With BEEF-vdW, we obtain for a neutral copper antisite on the palladium site in PtPdCu6 in P4/mmm, tetragonal (32-atom cell, from the pure elements) (remark: doubtful: it includes the strain energy of another functional's geometry) a ΔEf of 0.15 eV.
Calculations on a neutral Al-on-In antisite (site 3 of 5) in In5Al3As4Sb4 in R3m (64-atom cell, from the pure elements) with r2SCAN+SOC (remark: doubtful: it includes the strain energy of another functional's geometry) yield a ΔEf of -0.15 eV.
With vdW-DF-cx, we obtain for a neutral In vacancy (site 3 of 8) in In8P5As3 in P3m1 (48-atom cell, from the pure elements) (remark: doubtful: it includes the strain energy of another functional's geometry) a ΔEf of 3.03 eV.
Calculations on a neutral aluminum vacancy in ZrPtCuAl in F-43m, cubic (32-atom cell, from the pure elements) with r2SCAN yield a ΔEf of 1.46 eV.
Calculations on a neutral zinc antisite on the mercury site (site 1 of 2) in CdHgZnTe3 in P3m1, trigonal (36-atom cell, from the pure elements) with r2SCAN-L (remark: doubtful: it includes the strain energy of another functional's geometry) yield a ΔEf of -0.90 eV.
Calculations on the neutral germanium self-interstitial in SnGe5Si8 in R3m, rhombohedral (42-atom cell, from the pure elements) with SevenNet-0 (machine-learned potential) yield a ΔEf of 1.45 eV.
Calculations on a neutral Sb vacancy (site 3 of 3) in In2GaAl3Sb6 in P-4m2 (24-atom cell, from the pure elements) with LDA (remark: doubtful: it includes the strain energy of another functional's geometry) yield a ΔEf of 3.02 eV.
Calculations on a neutral Au-on-K antisite in RbKAuSb in P21/m (32-atom cell, from the pure elements) with LDA (remark: doubtful: it includes the strain energy of another functional's geometry) yield a ΔEf of 1.05 eV.